Crystal; Space group; Method; Result
Ba₆BiP₃; P2₁/m; r²SCAN + spin-orbit coupling; "VB spin splitting 0.00 meV; coefficient α of the SOC-induced valence-band spin splitting 0.00 eV Å; SOC-induced conduction-band spin splitting 0.00 meV; CB spin-splitting coefficient α 0.00 eV Å"
C₁₈H₁₂O₄S₄; P1̄; r²SCAN + spin-orbit coupling; "VB spin splitting 0.00 meV; coefficient α of the SOC-induced valence-band spin splitting 0.00 eV Å; SOC-induced conduction-band spin splitting 0.00 meV; CB spin-splitting coefficient α 0.00 eV Å"
C₁₂H₁₀BrNO; P1̄; r²SCAN + spin-orbit coupling; "VB spin splitting 0.00 meV; coefficient α of the SOC-induced valence-band spin splitting 0.00 eV Å; SOC-induced conduction-band spin splitting 0.00 meV; CB spin-splitting coefficient α 0.00 eV Å"
K₂MoS₄; Pnma; r²SCAN + spin-orbit coupling; "VB spin splitting 0.00 meV; coefficient α of the SOC-induced valence-band spin splitting 0.00 eV Å; SOC-induced conduction-band spin splitting 0.00 meV; CB spin-splitting coefficient α 0.00 eV Å"
CsSnBr₃; P4/mbm; r²SCAN + spin-orbit coupling; "VB spin splitting 0.00 meV; coefficient α of the SOC-induced valence-band spin splitting 0.00 eV Å; Δ_SO (conduction band) 0.48 eV; SOC-induced conduction-band spin splitting 0.00 meV; CB spin-splitting coefficient α 0.00 eV Å"
CsLiCeS3; P21/m; r²SCAN + spin-orbit coupling; "VB spin splitting 0.00 meV; coefficient α of the SOC-induced valence-band spin splitting 0.00 eV Å; SOC-induced conduction-band spin splitting 0.00 meV; CB spin-splitting coefficient α 0.00 eV Å"
Cs2K4Zn2O5; C2/m; r²SCAN + spin-orbit coupling; "VB spin splitting 0.00 meV; coefficient α of the SOC-induced valence-band spin splitting 0.00 eV Å; SOC-induced conduction-band spin splitting 0.00 meV; CB spin-splitting coefficient α 0.00 eV Å"
FrAgF4; Immm; r²SCAN + spin-orbit coupling; "VB spin splitting 0.00 meV; coefficient α of the SOC-induced valence-band spin splitting 0.00 eV Å; SOC-induced conduction-band spin splitting 0.00 meV; CB spin-splitting coefficient α 0.00 eV Å"
C₆H₁₄ClNO₆; P2₁; r²SCAN + spin-orbit coupling; "VB spin splitting 0.00 meV; SOC-induced conduction-band spin splitting 0.00 meV"
LiBH₄·H₂O; P2₁/c; r²SCAN + spin-orbit coupling; "VB spin splitting 0.00 meV; coefficient α of the SOC-induced valence-band spin splitting 0.00 eV Å; SOC-induced conduction-band spin splitting 0.00 meV; CB spin-splitting coefficient α 0.00 eV Å"
CsKTiSe₃; C2/m; r²SCAN + spin-orbit coupling; "VB spin splitting 0.00 meV; coefficient α of the SOC-induced valence-band spin splitting 0.00 eV Å; SOC-induced conduction-band spin splitting 0.00 meV; CB spin-splitting coefficient α 0.00 eV Å"
LaCu₂AlS₄; I222; r²SCAN + spin-orbit coupling; "VB spin splitting 0.00 meV; SOC-induced conduction-band spin splitting 26 meV"